Crystal, Space group, Theory, net magnetization [μB per atom]
LiTlBeCl6, "P1, no. 1", r2SCAN+rVV10, 0.0